Calculated properties

L21 AlCu2Sc, point defect Cu_Al^0, 32-atom simulation cell by HSE -> density of states within about 0.4 eV of the Fermi energy 0.324 states/eV per atom
HfGeSiN4 (No. 8), point defect Ta_Hf (6-fold site), on 1 of 4 sublattice sites by r²SCAN+rVV10 (remark: doubtful: it includes the strain energy of another functional's geometry) -> substitution energy 2.07 eV
Ca5Ge3 (No. 140), point defect Si_Ge (8-fold site), on 1 of 12 sublattice sites by HSEsol -> density of states within about 0.4 eV of the Fermi energy 0.396 states/eV per atom
ZnCu2Sr2O2S2 (No. 139) by HSE -> average volume per atom 15.9 Å^3/atom
Al4Ni2PtRu (No. 99), point defect V_Al^0 (next to 6 Al, 4 Ni and 4 Pt), 32-atom simulation cell by r²SCAN -> average nearest-neighbor outward relaxation at the defect site -0.012 angstrom, maximum host-atom displacement Δr_max 0.108 angstrom
Pb2Ru (No. 140) by SevenNet-l3i5 (machine-learned potential) -> E_form 0.16 eV per atom
Cu3Si2 (R-3m), (10-11) surface, 6.9 Å film by HISS -> calculated band-gap energy 0.00 eV
VZr2N2 (No. 12), (1 1 0)-oriented surface, t_film = 12.3 Å by DFT-LDA -> density of states within about 0.2 eV of the Fermi energy 0.575 states/eV per atom
Ga3PtMg (No. 107) by GGA-PBEsol -> E_form -0.42 eV per atom
Ga2AlIn2P3S3 (No. 25) by GGA-PBEsol -> average volume per atom 22.9 Å^3/atom
Cu2Al2S2TeSe (Pm) by GGA-PBEsol -> average volume per atom 20.9 Å^3/atom
Ga6Fe6Sc (No. 12) by PBEsol+DMFT -> maximum dynamically screened moment of a d shell in the paramagnetic state 1.511 Bohr magnetons, largest instantaneous d-shell magnetic moment 2.189 Bohr magnetons
Cs4Au2AsSb (Amm2), Si substituting for Sb, 1 in 4 by r²SCAN -> total spin moment m_s of the cell 1 Bohr magnetons, maximum site-projected spin moment 0.217 Bohr magnetons
Al2BP2As (No. 119), (1 0 0)-oriented surface, t_film = 9.1 Å by optB86b-vdW -> E_vac − E_F 5.07 eV
Cd4Mg2S5Te (No. 8) by HSEsol -> calculated band-gap energy 1.66 eV
Cu5Pd6V (No. 65), (0 1 0)-oriented surface, t_film = 5.8 Å by r²SCAN+SOC (remark: doubtful: it includes the strain energy of another functional's geometry) -> surface energy per unit area 1.65 J m-2